An As atom occupying an O lattice site in monoclinic HfO2 (on the O site with 3 Hf neighbours at a mean 2.08 Å, net spin 0 μB at charge +7 and 1 μB at charge +6) was studied in DFT (r2SCAN) (remark: it has rearranged away from the named sites; one charge is never the lowest (negative U); an unsure charge correction; the host also self-traps holes; such energies were too low in their lab check), where its vertical optical ionization energy, hole to the valence band, initial charge state +7 equals 3.39 eV.